Calculated properties

Q: What does Boltzmann equation in PET-MAD, on a structure that the potential relaxed and DFT didn't give for ZnSnTeO6 (P312) (temperature: 300)?
A: The orientationally averaged κph at room temperature from the BTE with MLIP force constants is 14.44 W/m·K, the BTE-calculated κ_latt in the direction of easiest heat flow at room temperature (ML interatomic potential) is 15.43 W/m·K, the phonon thermal conductivity κph in the direction where it is lowest, from the Boltzmann equation with an ML potential at room temperature is 13.94 W/m·K, the max-to-min anisotropy ratio of the phonon thermal conductivity at room temperature from BTE calculations with a machine-learned force field is 1.11, the average isotopically pure lattice thermal conductivity at room temperature (BTE, machine-learning potential) is 14.85 W/m·K and the mean frequency-normalised phonon linewidth at room temperature from MLIP-based Boltzmann transport is 1.31 %.

Q: What does HSE give for Ti5WO13 (P-1)?
A: The static relative permittivity is 134.

Q: What does r²SCAN give for CeHf7O16 (C2)?
A: The enthalpy of formation is -3.7 eV/atom.

Q: What does HSE give for BaPb₂F₆ (Immm)?
A: The computed min. direct gap is 6.30 eV and the computed band gap with SOC is 5.45 eV.